Q: What does TM give for Cu8 Gd1 Yb3 in P$\bar{4}$m2 (remark: doubtful: it includes the strain energy of another functional's geometry)?
A: The energy relative to the composition-weighted average of YbCu$_2$ and GdCu$_2$ in their Fd$\bar{3}$m forms is -2.698 meV per atom.